compound	symmetry	case	theory	remark	result
gas-phase reaction TaCl4(dmae) → TaCl4 + dmae	-	dmae: 2-dimethylaminoethoxo	PBE0-D3(BJ)	not checked against measurements	bond dissociation enthalpy at 298 K 441.4 kJ/mol; reaction entropy at 298 K and 1 bar 228 J/(mol K)
TiN	Fm-3m	O randomly substituted for N, 12.0 defects per 100 lattice sites, i.e. 24% of the N sublattice, static lattice, directionally averaged	r²SCAN + Kubo-Greenwood on PBEsol geometries	not checked against measurements	residual resistivity 36.6 μΩ cm; residual resistivity per defect concentration 3.0 μΩ cm per % of sites
bare α-Al2O3(0001)	-	top Al atom (originally bonded to 3 O) carrying 2 acac (the surface has 2 H on its O atoms), 1.37 nm² cell	r²SCAN+rVV10	a state may be metastable; crowded by its periodic images	Bader charge of the Al atom 2.61 e; total Bader charge of the ligands -1.76 e; outward displacement of the Al atom 1.08 Å; length of the Al atom's shortest bond to the surface 1.77 Å; number of the Al atom's remaining bonds to the surface 3
amorphous In-Ga oxide (In:Ga = 1:5)	-	O atom (bonded to 3 Ga; 3.33 Å from the defect) at an O vacancy holding two H (charge 0; as two H on metals; the missing O was bonded to 1 In and 3 Ga; nearest metals Ga at 2.1 Å, Ga at 2.1 Å, In at 2.3 Å, Ga at 2.8 Å and In at 3.5 Å)	LAK on r²SCAN geometries	such values missed their lab check; a learned potential made the glass	quadrupole coupling C_Q of ¹⁷O 5.19 MHz